Computed values

Sr₂SnSbP (No. 8) was studied in PET-OMat-S (machine-learned potential), where its aggregate shear-wave velocity VS equals 1.794 km s⁻¹ and its ΘD (elastic) equals 188.3 K.